Calculated properties

Task: estimate the PBEsol result for BaCu2As2 (I4/mmm, tetragonal).
Answer: density of states within about 0.4 eV of the Fermi level 0.438 states/eV per atom

Task: estimate the r²SCAN result for a neutral vacancy on the Al sublattice (VAl) (site 6 of 6) in TaNb2MoAl12 (Pmmm, orthorhombic) (32-atom host supercell).
Answer: density of states within about 0.4 eV of the Fermi level 0.259 states/eV per atom

Task: estimate the AM05 result for Ni2Pt4Ge3 (Amm2, orthorhombic).
Answer: density of states within about 0.4 eV of the Fermi level 0.335 states/eV per atom

Task: estimate the LDA result for Au at the Rh position (AuRh) in C16 Zr2Rh (1 out of 8).
Answer: density of states within about 0.4 eV of the Fermi level 1.256 states/eV per atom

Task: estimate the r²SCAN result for a neutral Si vacancy (next to 6 Co, 1 Ni and 6 Si) in Co3NiSi4 (R3) (32-atom cell) (remark: doubtful: the average over energy may be far from the value at the Fermi level itself, and can even change the other way).
Answer: density of states within about 0.4 eV of the Fermi level 0.329 states/eV per atom

Task: estimate the SCAN result for Cl at the O position (ClO) (next to 1 Fe and 3 In) in In2MnFeO6 (P-6m2, hexagonal) (16.7% Cl-doped) (remark: not the ground state; doubtful).
Answer: density of states within about 0.4 eV of the Fermi level 0.344 states/eV per atom and spin polarisation near the Fermi level -7.99 %

Task: estimate the r²SCAN result for h-ZrRuP.
Answer: density of states within about 0.4 eV of the Fermi level 0.482 states/eV per atom

Task: estimate the PBE result for Al at the W position (AlW) (site 1 of 3) in TaW3S4Se4 (P3m1, trigonal) (1 out of 9).
Answer: density of states within about 0.4 eV of the Fermi level 0.330 states/eV per atom

Q: What does PBE give for B2 CoAl (remark: doubtful)?
A: The density of states within about 0.4 eV of the Fermi level is 0.428 states/eV per atom.

Task: estimate the optB86b-vdW result for Ti3MoSi4 (Pmmm, orthorhombic) ((010) biaxial strain ε_∥ = -1.5%, ordered-cell indexing).
Answer: density of states within about 0.4 eV of the Fermi level 0.607 states/eV per atom

Task: estimate the r²SCAN result for Nb2Cr2CN (P21/m, monoclinic).
Answer: density of states within about 0.4 eV of the Fermi level 0.423 states/eV per atom

Q: What does PBE give for O at the N position (ON) (next to 1 Al and 3 Ga) in Ga3AlN3P (P3m1, trigonal) (1 out of 12)?
A: The density of states within about 0.4 eV of the Fermi level is 0.092 states/eV per atom.

Task: estimate the optB88-vdW result for Sn at the Al position (SnAl) (11-fold site) in Cu2Al3 (P-3m1, trigonal) (16.7% Sn-doped).
Answer: density of states within about 0.4 eV of the Fermi level 0.332 states/eV per atom

Task: estimate the LDA result for LuThAl6 (P-6m2, hexagonal).
Answer: density of states within about 0.4 eV of the Fermi level 0.328 states/eV per atom

Q: What does PW91 give for Cu at the Ni position (CuNi) in Co3NiSi8 (Pm-3m, cubic) (1 out of 4) (remark: doubtful)?
A: The density of states within about 0.4 eV of the Fermi level is 0.266 states/eV per atom.

Task: estimate the PBE result for Zn at the Ge position (ZnGe) (site 2 of 2) in α-CaGe2 (1 out of 16).
Answer: density of states within about 0.4 eV of the Fermi level 0.131 states/eV per atom

Q: What does PBEsol give for Zr substituting for Nb in Nb (I4/mmm) (under +1.5% of biaxial strain in the (001) plane, 1 in 32) (remark: doubtful)?
A: The density of states within about 0.4 eV of the Fermi level is 1.366 states/eV per atom.

Q: What does PBE give for Hf at the Ti position (HfTi) in Heusler TiRu2Al (1 out of 8) (remark: doubtful)?
A: The density of states within about 0.4 eV of the Fermi level is 0.728 states/eV per atom.

Task: estimate the PBEsol result for neutral Cu at an interstitial site (Cu_i) in Ga3P2Sb (P3m1, trigonal) (24-atom host supercell) (remark: doubtful).
Answer: density of states within about 0.4 eV of the Fermi level 0.164 states/eV per atom

Task: estimate the GFN1-xTB (tight binding) result for neutral Mo on the Se site (MoSe) (next to 3 Mo) in MoNbSe4 (P-6m2, hexagonal) (24-atom host supercell) (remark: doubtful: it relaxed to a cell whose proportions differ from the given one's by over 8%).
Answer: density of states within about 0.4 eV of the Fermi level 0.689 states/eV per atom

Task: estimate the PBEsol result for a two-dimensional (2D) nanosheet of TaTe2 (remark: doubtful).
Answer: density of states within about 0.4 eV of the Fermi level 0.756 states/eV per atom

Task: estimate the r²SCAN result for Ge3Si2C (Imm2, orthorhombic).
Answer: density of states within about 0.4 eV of the Fermi level 0.043 states/eV per atom

Q: What does PBEsol give for neutral Cr on the As site (CrAs) in LaCrAsS (P4/nmm, tetragonal) (32-atom host supercell)?
A: The density of states within about 0.4 eV of the Fermi level is 0.377 states/eV per atom, the net spin moment of the cell is 0.000 μB and the largest spin moment on one atom is 2.839 μB.

Q: What does PBE give for ScTaH2 (Pmmm, orthorhombic) (in-plane biaxial strain of -0.75%, (001)-oriented, i.e. {001} in the tetragonal setting)?
A: The density of states within about 0.4 eV of the Fermi level is 0.380 states/eV per atom.